Simulation summary

gas-phase reaction e + AlHI$_{2}$ → AlI$_{2}$ + H⁺ + 2e | r2SCAN-D4//ωB97X-D3(BJ) (remark: not checked against measurements) | minimum energy thermochemically required for the reaction at 0 K: 16.81 eV
HfO$_{2}$ in space group Pca2₁ (No. 29), (111) thin film under -3% epitaxial strain, equal biaxial, single-domain, Cartesian 1 along the longest lattice vector, 3 along +P with fluorite as the zero of polarization | LDA (remark: not checked against measurements) | stiffness tensor element c$_{44}$: 100 GPa | stiffness tensor element c$_{55}$: 114 GPa | stiffness tensor element c$_{66}$: 158 GPa
a-InGaZnO$_{4}$ model prepared by cooling at 3 K/ps, H atom (of a hydroxyl; nearest O at 0.993 and 1.67 Å; its O has Ga at 1.86 Å (which has 4 O), Zn at 1.95 Å (2 O)) at interstitial H (charge -1; as a hydroxyl; nearest metals Ga at 2.4 Å, Zn at 2.5 Å, Ga at 2.5 Å, Zn at 2.7 Å and Zn at 2.8 Å) | r²SCAN (remark: such values missed their lab check, which had only other elements; a learned potential made the glass; it may ionize in a larger cell; metals trap two of the electrons, and in HSE06 such forms are almost never as stable as charge +1; includes a lasting rearrangement of the glass) | C_Q (e²qQ/h) of ²H: 0.206 MHz | asymmetry η$_{Q}$ of the quadrupole coupling tensor: 0.08
the gas-phase dissociative ionization e⁻ + CHFBrI → CHFI + Br⁺ + 2 e⁻ | PBE0-D3(BJ)//ωB97X-D3(BJ) | minimum energy thermochemically required for the reaction at 0 K: 14.45 eV
interstitial H in amorphous In-Ga-Zn oxide (In:Ga:Zn = 2:1:1), 171-atom sample no. 6 | DD-PBE0 (remark: a learned potential made the glass; the activation energy is too high, to judge by measurements) | long-range diffusion barrier relative to the most stable site, q = +1: 1.27 eV
the gas-phase protolysis TiF4 + HCOOH → Ti(HCOO)F3 + HF | PBE0-D3(BJ)//ωB97X-D3(BJ) (remark: the same calculation in ωB97M-V missed its lab check on transition metals' reaction enthalpies) | ΔH$_{r}$(T = 298 K): 40.0 kJ/mol
Ga-site-doped GaN (P63mc, [Ge]/([Ge]+[Ga]) = 6.25%, N_Ge = 2.7×10²¹ cm⁻³), neutral dopants arranged periodically, fixed undoped r2SCAN cell, without spin-orbit interaction | LAK on r2SCAN geometries (remark: not checked against measurements) | E$_{F}$ − E$_{C}$ (undoped host with the same number of electrons in jellium): 1.865 eV
Si, $\mathrm{Cr_{Si}}$, charge -1, spin 3/2, about C3v symmetry, nucleus: Si with 4 Si at 2.32 to 2.36 Å, 3.8 Å from the atom with the most spin, mean of 3 alike | HSE06 (remark: the isotropic part lacks core polarization) | ²⁹Si isotropic hyperfine coupling constant: -2.87 MHz | ²⁹Si anisotropic HFCC A$_{aniso}$ (A∥ = A$_{iso}$ + 2A_aniso): 0.25 MHz